Pb4SnSe2Te3 (space group Imm2) was studied in hybrid DFT (HSE06), where its ΔHf equals -0.47 eV per atom.